Computed values

PBE run on Ga3AlO6 in R3, (0001)-plane biaxial strain: +2% finished: lattice constant a = 5.100 angstrom, cell length c = 13.33 angstrom, mass density = 5.510 g cm⁻³, average nearest-neighbor distance ⟨dNN⟩ = 1.950 angstrom, distance from aluminum to the closest atom in its first coordination shell = 1.922 angstrom, largest Al–ligand distance in the first coordination shell = 2.004 angstrom
SCAN run on B2 nickel monoaluminide finished: density of states within about 0.2 eV of the Fermi energy = 0.400 states/eV per atom, average Fermi velocity = 7.191 10⁵ m/s
PET-OMAD-S (machine-learned potential) run on Mg3Cd2O5 in I4/mmm, (100) in-plane biaxial strain of +2.4%, no out-of-plane cell relaxation finished: ΔE vs. the undeformed cell = 12.94 meV/atom, average in-plane stress (tensile positive) = 7.344 GPa
r2SCAN run on orthorhombic cadmium metastannate, under uniaxial strain of +2.25% in the [010] direction, other dimensions fixed finished: effective mass of electrons = 0.18 m_e
LDA run on NiSi3P4 in I-42m, uniaxial [110] strain of +1.5% finished: ΔE vs. the undeformed cell = 1.913 meV/atom, tension-positive uniaxial stress = 2.420 GPa
PBEsol run on In4PAsSb2 in R3m finished: K0 = 49 GPa
vdW-DF-cx run on ZnGeN2 in R3m finished: formation energy from the elements = -0.34 eV atom⁻¹
PBE+D3(BJ) run on HfTi4Se10 in P-3m1, (0001)-plane biaxial strain: +1.2% finished: calculated band gap Eg = 0.00 eV
PBE run on wurtzite AlN in P63mc, +1.6% uniaxial strain along [0001], other dimensions held finished: effective mass of electrons = 0.28 m_e
PBEsol run on CaZn3O4 in Amm2 finished: Debye temperature from elastic constants = 326.6 K
PBE+D3 run on CsPbBr2I in Amm2 finished: hole effective mass mh* harmonically averaged over directions = 0.134 m_e
PBE run on Fe2TeO6 in P42/mnm, spins ferromagnetic (remark: doubtful: it includes the strain energy of another functional's geometry) finished: formation energy from the elements = -1.10 eV atom⁻¹
r2SCAN+SOC run on PbTiO3 in P4mm (remark: doubtful) finished: effective mass of electrons = 0.95 m_e
PBEsol run on alumina in R3m finished: formation energy from the elements = -3.04 eV atom⁻¹ [experiment: Al2O3 (α, R-3c): formation enthalpy = -400.4 kcal/mol (298.16 K)]
GFN1-xTB (tight binding) run on WSSe in P-6m2 finished: effective mass of electrons = 0.58 m_e
PBE run on AgSbSeTe in P3m1, (0001) in-plane biaxial strain of +2%, no out-of-plane cell relaxation finished: average nearest-neighbor distance ⟨dNN⟩ = 2.998 angstrom, distance from selenium to the closest atom in its first coordination shell = 2.980 angstrom, largest Se–ligand distance in the first coordination shell = 2.988 angstrom
PBE+D4 run on Ga4TeSe3 in P3m1, uniaxial [1-100] strain of -1.5% finished: hole effective mass mh* harmonically averaged over directions = 0.198 m_e
revPBE run on Ge2S2TeSe, nanosheet, ε_biax = +1.6% in plane finished: density of states within about 0.2 eV of the Fermi energy = 0.297 states/eV per atom
rVV10 run on SnGeS2 in Pmn21 finished: mass density = 4.407 g cm⁻³, average nearest-neighbor distance ⟨dNN⟩ = 2.577 angstrom, lattice constant a = 3.898 angstrom, b = 11.12 angstrom, cell length c = 4.441 angstrom, average S-site bond length (3 nearest neighbors) = 2.597 angstrom
PET-OMAD-S (machine-learned potential) run on La2Sc2Si3 in P-6m2 (remark: without LO-TO splitting) finished: highest Γ-point phonon frequency = 359 cm⁻¹
PBE run on NaLiTaNbO6 in R3 (remark: doubtful) finished: effective mass of electrons = 2.22 m_e
PBE run on Mg2AlTaO6 in Fm-3m finished: formation energy from the elements = -2.45 eV atom⁻¹
r2SCAN run on In8WSSe6 in P3m1, at 1.5 gigapascals finished: density of states within about 0.4 eV of the Fermi energy = 0.234 states/eV per atom
PBEsol run on CdZnS2 in P3m1, -2% biaxial strain in the (11-20) plane finished: lowest zone-centre optic mode frequency (negative when imaginary) = 49.72 cm⁻¹
PBEsol run on TaNb4VN6 in P4/mmm finished: net magnetic moment μ = 0.06 μB per atom
PBE run on Sr3Ti2SnO9 in P4/mmm, uniaxial [100] strain of +2.4% finished: effective mass of electrons = 0.66 m_e
Stillinger-Weber (force field) run on Cd4HgS5 in Imm2, +3% biaxial strain in the (001) plane finished: ΔE vs. the undeformed cell = 14.77 meV/atom, average in-plane stress (tensile positive) = 3.054 GPa
LDA run on tin selenide in P4/nmm (remark: without LO-TO splitting) finished: highest Γ-point phonon frequency = 124 cm⁻¹
GFN1-xTB (tight binding) run on Sn5Si3 in P-43m finished: lowest zone-centre optic mode frequency (negative when imaginary) = -25.08 cm⁻¹
WC run on Mg2SSe in P4/mmm, uniaxial [110] strain of -1.5% finished: hole effective mass mh* harmonically averaged over directions = 0.408 m_e
PET-OMAD-S (machine-learned potential) run on Ti3Mo3Co7 in R3m, (11-20)-plane biaxial strain: +0.75% finished: ΔE vs. the undeformed cell = 1.755 meV/atom, average in-plane stress (tensile positive) = 3.010 GPa
MACE-MPA-0 (machine-learned potential) run on AlP2N3 in P3m1 (remark: doubtful: it includes the strain energy of another functional's geometry) finished: formation energy from the elements = -0.11 eV atom⁻¹